| compound | case | functional | remark | electron-impact TICS at 8 eV [Å²] | electron-impact TICS at 10 eV [Å²] | electron-impact TICS at 12 eV [Å²] | electron-impact TICS at 15 eV [Å²] | electron-impact TICS at 20 eV [Å²] | electron-impact TICS at 30 eV [Å²] |
|---|---|---|---|---|---|---|---|---|---|
| gaseous TiF | name: titanium monofluoride | binary-encounter-Bethe (BEB) theory on Hartree-Fock orbitals with an ωB97M-V threshold | not checked against measurements; Hartree-Fock's electronic state may differ from DFT's | 0.343 | 0.907 | 1.41 | 2.01 | 2.97 | 4.10 |
| gaseous Ni(CO)2(OH2) | name: aquadicarbonylnickel | binary-encounter-Bethe (BEB) theory on Hartree-Fock orbitals with an ωB97M-V threshold | not checked against measurements; its ionization threshold is unsure; Hartree-Fock's electronic state may differ from DFT's | 0.0679 | 0.250 | 0.573 | 1.13 | 2.59 | 5.78 |
| gaseous Ag(PF3) | name: (trifluorophosphine)silver | binary-encounter-Bethe (BEB) theory on Hartree-Fock orbitals with an ωB97M-V threshold | not checked against measurements; Hartree-Fock's electronic state may differ from DFT's | 0.348 | 0.881 | 1.30 | 1.93 | 3.34 | 6.07 |
| gaseous Co(CO)2(NO)(OH2) | name: aquadicarbonyl(nitrosyl)cobalt | binary-encounter-Bethe (BEB) theory on Hartree-Fock orbitals with an ωB97M-V threshold | not checked against measurements; its ionization threshold is unsure; Hartree-Fock's electronic state may differ from DFT's; spin-contaminated | 0.00793 | 0.238 | 0.581 | 1.13 | 2.62 | 6.29 |
| gaseous Co(OAc) | name: (acetato)cobalt | binary-encounter-Bethe (BEB) theory on Hartree-Fock orbitals with an ωB97M-V threshold | not checked against measurements; Hartree-Fock's electronic state may differ from DFT's | 0.0873 | 0.492 | 0.834 | 1.51 | 3.14 | 5.94 |
| gaseous Mo(NtBu)(NH2) | name: amido(tert-butylimido)molybdenum | binary-encounter-Bethe (BEB) theory on Hartree-Fock orbitals with an ωB97M-V threshold | not checked against measurements; Hartree-Fock's electronic state may differ from DFT's | 0.122 | 0.624 | 1.44 | 3.34 | 7.65 | 13.8 |
| gaseous WO(OMe)2 | name: dimethoxooxotungsten | binary-encounter-Bethe (BEB) theory on Hartree-Fock orbitals with an ωB97M-V threshold | not checked against measurements; Hartree-Fock's electronic state may differ from DFT's | 0.115 | 0.616 | 1.06 | 2.12 | 4.70 | 9.04 |
| gaseous Ru(MeCp)2 | name: bis(methylcyclopentadienyl)ruthenium | binary-encounter-Bethe (BEB) theory on Hartree-Fock orbitals with an ωB97M-V threshold | not checked against measurements; Hartree-Fock's electronic state may differ from DFT's | 0.265 | 1.30 | 3.20 | 6.27 | 12.9 | 22.8 |
| gaseous AlMe(OH2) | name: aqua(methyl)aluminium | binary-encounter-Bethe (BEB) theory on Hartree-Fock orbitals with an ωB97M-V threshold | not checked against measurements | 0.640 | 1.69 | 2.54 | 3.83 | 5.83 | 8.25 |
| gaseous AlEt | name: ethylaluminium | binary-encounter-Bethe (BEB) theory on Hartree-Fock orbitals with an ωB97M-V threshold | not checked against measurements | 0.192 | 1.02 | 1.72 | 3.04 | 5.28 | 7.99 |
| gaseous As(OMe)2 | name: dimethoxoarsenic | binary-encounter-Bethe (BEB) theory on Hartree-Fock orbitals with an ωB97M-V threshold | not checked against measurements | 0.0239 | 0.309 | 0.610 | 1.56 | 3.77 | 7.50 |
| gaseous GaMe2(NMe3) | name: dimethyl(trimethylamine)gallium | binary-encounter-Bethe (BEB) theory on Hartree-Fock orbitals with an ωB97M-V threshold | not checked against measurements | 0.688 | 1.25 | 2.01 | 3.49 | 7.60 | 13.7 |